Calculated properties

With PBEsol, we obtain for LiHfCu₄ (space group F4̄3m) a density of states within about 0.2 eV of the Fermi level of 0.569 states/eV per atom, a shear modulus (Hill average) of 59.16 GPa, a Young's modulus (Hill average) of 154.1 GPa, an elastic constant C11 of 190.6 GPa, an elastic constant C12 of 99.61 GPa and an elastic constant C44 of 70.54 GPa.

With vdW-DF2, we obtain for TaPt8 (space group I4/mmm) a density of states within about 0.2 eV of the Fermi level of 1.018 states/eV per atom.

Calculations on Mo₂C (space group P3̄m1) with PBEsol yield a density of states within about 0.2 eV of the Fermi level of 0.472 states/eV per atom, a mean Fermi velocity of 6.392 10⁵ m/s, a Drude plasma energy (mean over directions) of 6.574 eV, a Drude plasma energy (in the basal plane) of 6.040 eV, a Drude plasma energy (along c) of 7.529 eV and a resistivity times mean free path, ρλ (mean over directions) of 7.736 10⁻¹⁶ Ω m².

Calculations on Fe₂CoIr₆ (space group P3̄1m) ((0001) biaxial strain, ε = +4.5%) with LDA yield a density of states within about 0.2 eV of the Fermi level of 1.166 states/eV per atom, a spin polarisation near the Fermi level of -10.32 %, a largest spin moment on one atom of 2.359 μB, an energy relative to the unstrained cell of 103.8 meV/atom and a mean in-plane stress, positive in tension of 25.68 GPa.

Calculations on CaAl₂La (space group Fm3̄m) with BLYP yield a density of states within about 0.2 eV of the Fermi level of 0.797 states/eV per atom, a mean Fermi velocity of 4.357 10⁵ m/s, a shear modulus (Hill average) of 23.78 GPa, a Young's modulus (Hill average) of 59.16 GPa, an elastic constant C11 of 54.95 GPa and an elastic constant C12 of 30.25 GPa.

With LDA, we obtain for ZnCo₂In (space group P4/mmm) a density of states within about 0.2 eV of the Fermi level of 0.729 states/eV per atom and a mean Fermi velocity of 2.912 10⁵ m/s.

Calculations on SrNi₂Si₂ (space group I4/mmm) (-3.6% equibiaxial strain in (001), other strain components zero) with MS0 yield a density of states within about 0.2 eV of the Fermi level of 0.576 states/eV per atom, an energy relative to the unstrained cell of 34.56 meV/atom and a mean in-plane stress, positive in tension of -9.648 GPa.

With WC, we obtain for AgSbSe (space group C2/m) (fixed AgSbTe cell) a density of states within about 0.2 eV of the Fermi level of 0.201 states/eV per atom.

Calculations on gamma-FeSi₂ with MS2 yield a density of states within about 0.2 eV of the Fermi level of 0.902 states/eV per atom and a mean Fermi velocity of 4.101 10⁵ m/s.

Calculations on La₂NiSn (space group R3m) with SOGGA11 (remark: doubtful: the cell isn't fully relaxed) yield a density of states within about 0.2 eV of the Fermi level of 0.497 states/eV per atom and a mean Fermi velocity of 3.670 10⁵ m/s.

Calculations on PtAg (space group P3̄m1) (fixed AuAg cell) with optPBE-vdW yield a density of states within about 0.2 eV of the Fermi level of 0.956 states/eV per atom and a mean Fermi velocity of 3.888 10⁵ m/s.

Calculations on Mn₃Rh (space group Pm3̄m) (+2.25% equibiaxial strain in (001), other strain components zero) with LDA (VWN) yield a density of states within about 0.2 eV of the Fermi level of 1.552 states/eV per atom, a mean Fermi velocity of 2.975 10⁵ m/s and a largest spin moment on one atom of 0.000 μB. In experiments on unstrained Mn3Rh (phase not stated), the ordered moment is 3.6 μB (for Mn, 77 K, neutron diffraction).

With HSE03, we obtain for Nb₃MoCN₂ (space group Immm) a density of states within about 0.2 eV of the Fermi level of 0.325 states/eV per atom.

With MS0, we obtain for BaAs₂ (space group P2₁/m) a density of states within about 0.2 eV of the Fermi level of 0.113 states/eV per atom.

With rMS-RPBEl, we obtain for ScTiCu₄SiAl (space group P4/mmm) a density of states within about 0.2 eV of the Fermi level of 0.335 states/eV per atom.

Calculations on γ-TiAl (space group P4/mmm) with PBEsol+SOC yield a density of states within about 0.2 eV of the Fermi level of 0.936 states/eV per atom and a mean Fermi velocity of 3.584 10⁵ m/s.

With mBEEF, we obtain for TiNb2WN4 (space group Pmm2) a density of states within about 0.2 eV of the Fermi level of 0.182 states/eV per atom.

Calculations on Zr₄CN₃ (space group R3̄m) (at 6 GPa) with vdW-DF3-opt1 yield a density of states within about 0.2 eV of the Fermi level of 0.297 states/eV per atom.

With rVV10, we obtain for ZrPt₂S₂Te₄ (space group P3m1) ((0001) biaxial strain, ε = +0.75%) a density of states within about 0.2 eV of the Fermi level of 0.485 states/eV per atom, an energy relative to the unstrained cell of 1.033 meV/atom and a mean in-plane stress, positive in tension of 0.831 GPa.

With PBEsol, we obtain for Y₂NiMg (space group P4/mmm) (fixed Y₂NiZn cell) a density of states within about 0.2 eV of the Fermi level of 0.693 states/eV per atom, a Drude plasma energy (mean over directions) of 4.086 eV, a Drude plasma energy (in the basal plane) of 4.323 eV, a Drude plasma energy (along c) of 3.566 eV, a resistivity times mean free path, ρλ (mean over directions) of 13.71 10⁻¹⁶ Ω m² and a resistivity times mean free path, ρλ (in the basal plane) of 12.27 10⁻¹⁶ Ω m².

Calculations on HfPdGa (space group P6̄m2) with PBEsol yield a density of states within about 0.2 eV of the Fermi level of 0.588 states/eV per atom and a mean Fermi velocity of 4.697 10⁵ m/s.

Calculations on Pd7Al (space group Fm-3m) with AM05 yield a density of states within about 0.2 eV of the Fermi level of 1.322 states/eV per atom.

With HSE06+D3(BJ), we obtain for Zr₂SSeTe₂ (space group P3m1) (fixed Mo₂SSeTe₂ cell) a density of states within about 0.2 eV of the Fermi level of 0.591 states/eV per atom.

Calculations on BaPdZnAl (space group R3m) with LDA yield a density of states within about 0.2 eV of the Fermi level of 0.727 states/eV per atom and a mean Fermi velocity of 4.926 10⁵ m/s.

With r2SCAN, we obtain for L12 FePd₃ a density of states within about 0.2 eV of the Fermi level of 0.567 states/eV per atom, a mean Fermi velocity of 4.060 10⁵ m/s, a spin polarisation near the Fermi level of -44.71 % and a largest spin moment on one atom of 3.577 μB. In experiments on FePd3 (Pm-3m), the ordered moment is 3 μB (Cu3Au (L1_2) type, ordered, for Fe, extrapolated to 0 K, neutron diffraction and magnetization).

With HSEsol, we obtain for LaPd2Pt2Ag (space group Imm2) (on the lattice of SrPd2Pt2Ag) a density of states within about 0.2 eV of the Fermi level of 0.572 states/eV per atom.

Calculations on RuCoPbO₆ (space group P312) with v2-sregTM yield a density of states within about 0.2 eV of the Fermi level of 0.270 states/eV per atom, a spin polarisation near the Fermi level of 64.05 % and a largest spin moment on one atom of 0.883 μB.

Calculations on ScAu₂Zn (space group Fm3̄m) with r²SCAN+D3(BJ)-ATM+SOC yield a density of states within about 0.2 eV of the Fermi level of 0.432 states/eV per atom and a mean Fermi velocity of 7.353 10⁵ m/s.

With HSE06+D3(BJ), we obtain for Zr₃S₅Te (space group P3m1) a density of states within about 0.2 eV of the Fermi level of 0.158 states/eV per atom.

With LDA, we obtain for YPt2Cu (space group P4/mmm) (on the lattice of YPt2Pd) a density of states within about 0.2 eV of the Fermi level of 0.189 states/eV per atom and a mean Fermi velocity of 6.937 10⁵ m/s.

With r2SCAN, we obtain for HfAg₂ (space group P4/nmm) (remark: doubtful) a density of states within about 0.2 eV of the Fermi level of 0.341 states/eV per atom.

Calculations on TiNb₂Ru₂N₅ (space group P3m1) with HSE06 yield a density of states within about 0.2 eV of the Fermi level of 0.376 states/eV per atom.